Simulation summary

We ran r²SCAN+rVV10 on monoclinic Bi1 Na1 O2 (Cc) and found that its density is 7.23 g/cm³ and its cohesive energy is 3.83 eV/atom. When CaPtIn (Pnma) is calculated with GGA-PBE, the density is 8.44 g/cm³, the cohesive energy is 4.08 eV/atom and the states at Fermi level is 0.46 per eV per atom. When SiAs2S5 (C2) is calculated with r²SCAN+rVV10, the density is 2.45 g/cm³, the energy above competing phases is 55 meV/atom and the cohesive energy is 3.62 eV/atom. When CaBe2Ge2-type YIr2Si2 is calculated with r²SCAN+rVV10, the density is 10.68 g/cm³, the energy above competing phases is 33 meV/atom and the states at Fermi level is 0.42 per eV per atom. We ran r²SCAN on orthorhombic Ca1 Ge1 Pt1 (Pnma) and found that its density is 8.69 g/cm³, its energy above competing phases is -38 meV/atom, its cohesive energy is 4.86 eV/atom and its states at Fermi level is 0.41 per eV per atom. We ran r²SCAN+U on TiVO4 (P212121) and found that its density is 4.97 g/cm³ and its energy above competing phases is 122 meV/atom. We ran GGA-PBE on rhombohedral B1 Br1 Ca2 N2 (R-3m) and found that its density is 2.91 g/cm³, its energy above competing phases is -44 meV/atom and its cohesive energy is 5.10 eV/atom. We ran r²SCAN on rhombohedral Cu5 Ga3 O8 (R-3m) and found that its density is 6.24 g/cm³, its energy above competing phases is 23 meV/atom, its cohesive energy is 4.44 eV/atom and its states at Fermi level is 0.14 per eV per atom. We ran r²SCAN on tetragonal Dy1 In3 Rh4 (I4/mmm) and found that its density is 11.13 g/cm³ and its states at Fermi level is 0.254 per eV per atom. When LuCo2Sn (Fm-3m) is calculated with r²SCAN, the density is 10.62 g/cm³, the energy above competing phases is 57 meV/atom, the cohesive energy is 4.55 eV/atom and the states at Fermi level is 0.25 per eV per atom. When monoclinic B3 Lu1 O6 (C2) is calculated with r²SCAN, the density is 4.25 g/cm³ and the cohesive energy is 6.90 eV/atom. In the lab, Bi2O3 (P21/c) shows a cohesive energy of 3.61 eV per atom (heats of formation). In the lab, Bi2O3 (bismite, P21/c) shows a density of 9 g/cm³. We ran r²SCAN+rVV10 on HP-Bi2O3 and found that its density is 9.99 g/cm³, its energy above competing phases is 27 meV/atom and its cohesive energy is 4.05 eV/atom. We ran r²SCAN+U on triclinic Ag2 F8 Ni1 (P-1) and found that its density is 4.79 g/cm³ and its energy above competing phases is -2 meV/atom. When cubic C3 Nb4 (Pm-3m) is calculated with r²SCAN, the density is 7.69 g/cm³, the energy above competing phases is 178 meV/atom, the cohesive energy is 7.44 eV/atom and the states at Fermi level is 0.60 per eV per atom. We ran r²SCAN on tetragonal Ca1 Ra1 Sn1 (P4/nmm) and found that its density is 5.22 g/cm³ and its cohesive energy is 3.02 eV/atom. Experiment gives B1 F4 Li1 (P3121) a density of 1.967 g/cm³. When orthorhombic B1 F4 Li1 (F222) is calculated with r²SCAN, the density is 1.58 g/cm³, the energy above competing phases is 33 meV/atom and the cohesive energy is 5.03 eV/atom. When tetragonal F4 K2 Pd1 (P4/mmm) is calculated with r²SCAN+rVV10, the density is 3.51 g/cm³, the energy above competing phases is -23 meV/atom and the cohesive energy is 3.81 eV/atom. When orthorhombic Al2 Se4 Sr1 (Cccm) is calculated with r²SCAN+rVV10, the density is 4.09 g/cm³, the energy above competing phases is -78 meV/atom and the cohesive energy is 4.36 eV/atom. When monoclinic Cr1 H2 O4 Sc1 (Cc) is calculated with r²SCAN, the density is 3.92 g/cm³, the energy above competing phases is 29 meV/atom and the cohesive energy is 5.29 eV/atom. We ran r²SCAN on orthorhombic Ba1 Cu1 Lu1 S1 Te2 (Cmcm) and found that its density is 6.69 g/cm³, its energy above competing phases is 26 meV/atom and its cohesive energy is 4.54 eV/atom. Experimentally, CuHgSCl (orthorhombic) has a density of 6.16 g/cm³ (298 K, experimental density). We ran r²SCAN+rVV10 on CuHgSCl (P2/m) and found that its density is 6.42 g/cm³, its energy above competing phases is 1 meV/atom and its cohesive energy is 2.83 eV/atom. We ran r²SCAN on rhombohedral Ag3 Cl1 S1 (R3) and found that its density is 6.01 g/cm³, its energy above competing phases is 24 meV/atom and its cohesive energy is 2.89 eV/atom. We ran GGA-PBE on Ca3LuGeSi5 (Amm2) and found that its density is 4.01 g/cm³, its energy above competing phases is 42 meV/atom, its cohesive energy is 4.12 eV/atom and its states at Fermi level is 0.39 per eV per atom. When rhombohedral Cd1 Cs4 F12 Ni3 (R-3m) is calculated with r²SCAN+U, the density is 5.21 g/cm³ and the energy above competing phases is -7 meV/atom.